DFT results

Q: What does HSE06 give for the Mn_Al defect in CuAu-I Ga0.5Al0.5As (ordered phase of the alloy) (remark: this method missed its lab check)?
A: The highest stable charge state is 0.00 e and the lower end of the stable charge-state range is -1 e.

Q: What does r2SCAN+rVV10 with HSE06 band edges give for the Ir_Mg defect in ordered Mg0.75Cd0.25Te [P-43m, no. 215] (ordered phase of the alloy)?
A: The highest stable charge state is 2 e and the lower end of the stable charge-state range is -1 e.

Task: estimate the HSE06 result for the Pt_Si defect in HfSiO4 [I41/amd, no. 141] (remark: a further charge may be stable).
Answer: highest stable charge state 2 e and lower end of the stable charge-state range -4 e

Task: estimate the HSE06 result for Nb on Ge's site in Ge4Se3S [P-1] (an ordered alloy, on the 2i site with 1 S + 2 Se neighbours at a mean 2.53 Å) (remark: a charge may not be stable).
Answer: highest stable charge state 2 e

Q: What does r2SCAN with HSE06 band edges give for the Li_Zn defect in ordered Mg0.5Zn0.5O [Pmc21, no. 26] (ordered phase of the alloy) (remark: a further charge may be stable; this method missed its lab check)?
A: The highest stable charge state is 0.00 e and the lower end of the stable charge-state range is -1 e.

Q: What does DD-RSH-CAM give for the O_i defect in ordered Ga0.25Al0.75P [P-43m, no. 215] (ordered phase of the alloy) (remark: a lower state may be missing; this method missed its lab check)?
A: The highest stable charge state is 0.00 e and the lower end of the stable charge-state range is -2 e.

Task: estimate the DD-RSH-CAM result for the Pt_i defect in ordered Ga0.875Al0.125As [F-43m, no. 216] (ordered phase of the alloy) (remark: a lower state may be missing; a further charge may be stable; a charge may not be stable; this method missed its lab check).
Answer: highest stable charge state 1 e